First-principles data

[DFT-r2SCAN] MgZr12Al3 (P4/mmm): C11 = 146 GPa, C12 = 72.5 GPa, C13 = 72.2 GPa, C33 = 145 GPa, C44 = 70.8 GPa, C66 = 71.3 GPa
[DFT-r2SCAN] TmMgSn (I4/mmm): electron population outside the atomic regions per formula unit = 0.07
[r2SCAN+rVV10] K3CePa3Se8 (R-3m): formation energy from the elements = -1.67 eV/atom
[DFT-r2SCAN] Y3Au2Si4 (C2/m): volume-normalized absorption cross section of a small nanosphere in water (400–700 nm) = 16 μm²/μm³, volume-normalized absorption cross section of a small nanosphere in water (700–1350 nm) = 6.5 μm²/μm³
[DFT-r2SCAN] W6Mo5Mn (P-1): average Bader charge of W = -0.12 e, average Bader charge of Mo = 0.08 e, average Bader charge of Mn = 0.31 e
[DFT-r2SCAN] Ca2Au6Ge (P-3m1): closest Au–Ge contact distance = 2.61 Å, closest Ca–Au contact distance = 3.15 Å
[r2SCAN+U] Ag2MnPdCl6 (R3): m* of holes parallel to the (001) plane = 2.5 m0, c-axis hole mass mh,c = 10 m0
[DFT-r2SCAN] Ti6Nb5Pt (Immm): calculated energy gap = 0.00 eV
[DFT-r2SCAN] Cr2NiRh9 (P4/mmm): magnetic polarization J = 0.12 T, degree of spin polarisation at the Fermi energy = 29 %
[r2SCAN shifted to the HSE06 gap] ordered Sn0.5Ge0.25Si0.25 (I-42d): calculated offset of the absorption onset above the band gap = 0.12 eV, direct absorption onset at α = 10 μm⁻¹ = 1.74 eV, α_direct at λ = 589 nm = 44 per μm, photovoltaic efficiency limit of a 0.5 μm film from direct optical transitions = 16.7 %
[r2SCAN+U] Bi2MnCrO6 (P1): electron m* at 10° relative to the a axis = 0.66 m0, me* at 10° from b = 0.73 m0, electron m* at 2° relative to the a–b plane normal = 14 m0
[DFT-r2SCAN] Ca4RhAg (C2/c): intensity reflection coefficient at 450 nm = 48 %, intensity reflection coefficient at 550 nm = 59 %, intensity reflection coefficient at 633 nm = 62 %, intensity reflection coefficient at 650 nm = 63 %
[r2SCAN+rVV10 shifted to the HSE06 gap] BiIn2AlSe6 (C2/c): principal refractive index at 589 nm (36° from a) = 3.10, refractive index along the b axis at 589 nm = 3.27, 589 nm refractive index for polarization 14° off the c-axis = 3.45
[r2SCAN+U+rVV10] Na2WCl6 (P21/c): number of electrons in occupied 5d states per W atom = 4.2, number of electrons in occupied 3p states per Cl atom = 5.5, centre of gravity of the occupied Cl 3p states with respect to the top of the valence band = -2.47 eV
[DFT-r2SCAN] Ti4CuAu3 (P4mm) (remark: metallic, and in good metals electrons carry most of the heat): Pugh's ratio B/G = 2.29, vl = 4.74 km s⁻¹, transverse sound velocity = 2.49 km s⁻¹, mean sound speed = 2.79 km s⁻¹, θ_Debye = 328 K, theoretical minimum κL = 0.84 W/(m·K)
[DFT-r2SCAN] Zr3AuZn2 (P4/mmm): closest Zr–Zn contact distance = 2.87 Å, closest Zr–Au contact distance = 2.96 Å
[r2SCAN+U shifted to the HSE06 gap] Cs2RbCeCl6 (Fm-3m): direct absorption onset at α = 10 μm⁻¹ = 7.88 eV, α_direct at λ = 589 nm = 0.00 per μm, photovoltaic efficiency limit of a 0.5 μm film from direct optical transitions = 0.0 %
[r2SCAN+rVV10] AgScSnTe3 (P21/m): energy separation ΔE to the next valence band = 0.16 eV
[r2SCAN+rVV10] Mn3Pd2Te8 (C2/m): 3d-projected local density of states at the Fermi level per eV per manganese atom = 0.30, 4d-projected local density of states at the Fermi level per eV per palladium atom = 0.44, 5s-projected local density of states at the Fermi level per eV per tellurium atom = 0.022, 5p-projected local density of states at the Fermi level per eV per tellurium atom = 0.52
[DFT-r2SCAN] Y2Ir6B (Fm-3m): G-modulus = 123 GPa, Young modulus = 314 GPa, transverse contraction ratio = 0.28, density ρ = 16.1 g/cc, inverse volume compressibility = 239 GPa, elastic anisotropy (universal index) = 0.04
[DFT-r2SCAN] Ba3ZnIrO6 (C2/c): Ir local moment = 0.47 μ_B
[DFT-r2SCAN] Sc2AgGa3 (Pmm2): number of electrons in occupied 4p states per Ga atom = 2.4, band center ε_4p − EF of occupied Ga states = -3.10 eV
[DFT-r2SCAN] YCo2GeP (I4mm): 4d-projected local density of states at the Fermi level per eV per yttrium atom = 0.41, 3d-projected local density of states at the Fermi level per eV per cobalt atom = 0.58, 4s-projected local density of states at the Fermi level per eV per germanium atom = 0.028, 4p-projected local density of states at the Fermi level per eV per germanium atom = 0.20, 3p-projected local density of states at the Fermi level per eV per phosphorus atom = 0.14
[DFT-r2SCAN] AgCuAs2O6 (C2/c): electric field gradient (EFG) Vzz at arsenic nuclei = -15.5 ×10²¹ V/m², As-site field-gradient asymmetry parameter = 0.47, magnitude of CQ(As) = 117 MHz, highest NQR transition frequency for As = 60.4 MHz